r²SCAN+rVV10 predicts that Ga/F co-substituted polar orthorhombic Hf0.5Zr0.5O2, Ga at 6.25% of the cation sublattice and F at 3.12% of the anion sublattice (unstressed, one Hf15Zr15Ga2O62F2 SQS, uniform polarization inversion, polar → tetragonal → reversed polar) (remark: the tetragonal structure is distorted) has a volume per cation at the transition state of 33.64 Å³ and a calculated bandgap (at the transition state) of 4.69 eV.
rev-vdW-DF2 predicts that cyclo[CCCHCH(O)CHCH] adsorbed on Mo(110) (remark: this method missed its lab check; some starts fell apart, so it may be short-lived) has a formation energy w.r.t. H2O(g) + CH4(g) + H2(g) of 4.78 eV.
DFT-HSE06 predicts that a Ni interstitial defect (Ni_i) in 3C-SiC (space group F-43m, #216) (electrically neutral) has a Ni-C bond length (4 nearest C atoms) of 1.98 Å, a stretching force constant between nickel and each of its 4 nearest carbon atoms of 9.9 eV/Å², a Ni-Si bond length (6 nearest Si atoms) of 2.25 Å and a stretching force constant between nickel and each of its 6 nearest silicon atoms of 4.6 eV/Å².
ωB97M-V//ωB97X-D3(BJ) predicts that the gas-phase silylation Ta(N(CH3)2)5 + SiH4 → Ta(N(CH3)2)4(SiH3) + HN(CH3)2 has a κ_Eckart (highest TS, 100 °C) of 4.2, a κ_Eckart (highest TS, 200 °C) of 2.3, a κ_Eckart (highest TS, 300 °C) of 1.7 and a κ_Eckart (highest TS, 400 °C) of 1.5.
optB88-vdW//rev-vdW-DF2 predicts that the reaction 4 RuCp2(g) + 26 Al(CH3)2Cl(g) → Ru4Al13(s) + 13 Al(CH3)Cl2(g) + 20 C2H2(g) + 39 CH3(g) (remark: this method missed its lab check, putting depositions too far uphill) has a ΔE_elec of reaction of 104.41 eV, a reaction free energy ΔG(T = 200 °C, pi = 1 bar for each gas) of 70.43 eV, a reaction free energy ΔG(T = 300 °C, pi = 1 bar for each gas) of 64.40 eV and a reaction free energy ΔG(T = 400 °C, pi = 1 bar for each gas) of 58.38 eV.
transition-state theory on RPBE with PBEsol's prefactor gives an isolated Mo adatom on Ru(0001) whose top layer contains Pb at a fraction of 1/4 (remark: not checked against measurements; the adatom is metastable, as it's lower once it enters or rearranges the surface; the added element's arrangement is assumed; the prefactor is assumed, and may be tenfold off) a per-path rate constant for adatom exchange with a surface atom at 25 °C of 1.2e-13 s⁻¹, a per-path rate constant for adatom exchange with a surface atom at 100 °C of 1.7e-08 s⁻¹, a per-path rate constant for adatom exchange with a surface atom at 250 °C of 0.012 s⁻¹ and a per-path rate constant for adatom exchange with a surface atom at 400 °C of 20 s⁻¹.
HSE06 on r²SCAN+rVV10 geometries gives o-HfO2 (Pca21) with Ce on 12.5% of cation sites in a clustered arrangement (free of stress, Hf28Ce4O64 per cell, coherent 180° polarization switching through the tetragonal (t) phase) a calculated bandgap (at the transition state) of 4.08 eV.
DFT-PBEsol predicts that a 5-atom Pt cluster on Pt(111) (lowest form found, unreacted with the surface) (remark: the same calculation in r2SCAN+rVV10 missed its lab check) has a cluster binding energy per atom vs. separated adatoms on the surface (positive = bound) of 0.58 eV, an energy to remove one atom from the cluster as an isolated adatom of 1.05 eV, an energy per metal atom referenced to the bulk phase of the metal of 0.84 eV and an energy cost of dividing into two surface-bound clusters with 3 and 2 atoms of 1.20 eV.
DFT-PBEsol gives the Σ3 (110) twist grain boundary in bcc W (remark: the same calculation in r2SCAN missed its lab check) a GBE (grain boundary energy) of 0.803 J m-2.
RPBE ΔSCF on r²SCAN+rVV10 geometries gives an F atom (bonded to Ta of the surface; one of 2 alike) of reacted F2 (split into 2 × F (on Ta)) on TaN(100) (cubic, clean, distorted) (coverage 0.65 × 10¹⁴ cm⁻²) (remark: its lab check passed, but had no case like this; the thin slab distorts; the surface is metastable, as it has a lower form; the slab is probably too thin, so it may be 0.4 eV off; other products may be lower) a binding energy of the F 1s photoemission line (zero at the Fermi level, calibrated using one measured line) of 684.18 eV.
a collision-limit estimate on ωB97M-V//PBE0-D3(BJ) gives the gas-phase reaction Ti(CH2tBu)Cl3 → TiCl3 + CH2tBu (remark: not checked against measurements; unsure, as CCSD(T) disagrees) a log₁₀ of the upper-bound high-pressure-limit rate coefficient in s⁻¹ at 200 °C of -2.0, a log₁₀ of the upper-bound high-pressure-limit rate coefficient in s⁻¹ at 300 °C of 1.8 and a log₁₀ of the upper-bound high-pressure-limit rate coefficient in s⁻¹ at 400 °C of 4.5.
r²SCAN+rVV10 gives the reaction Ta-N + H2O → Ta-OH + H-N of one molecule with one Ta-N bond in amorphous Ta3N5 (at one 1.91 Å bond picked as typical, with the attacked Ta bonded to 4 N, and the leaving N to 3 Ta at angles of 109° and 133° to the bond, in the product) (remark: a learned potential made the glass; other bonds change too; the molecule splits at another bond first; the attacked bond doesn't fully break) a Ta(attacked)–N(leaving) distance of 2.01 Å, a Ta–O_mol distance at the attacked Ta of 2.22 Å, an interatomic distance between the reacting molecule's O and the migrating H of 2.66 Å and a N···H distance (leaving atom to transferred atom) of 1.04 Å.